Computed values

HfCl4 adsorbed on a full inhibitor layer of butyl(dimethylamino)dimethylsilane (bound by SiMe2(nBu)(NMe2) + H* → SiC6H15* + C2H7N; 2.1 per nm²) on amorphous SiO₂ with 4.1 OH/nm² (simulation cell cross-section 1.45 nm²) was studied in r2SCAN+rVV10 (remark: not checked against measurements; one patch of a glass that a learned potential made; the slab has a lower form), where its E_ads of the molecule (negative = bound) equals -0.80 eV.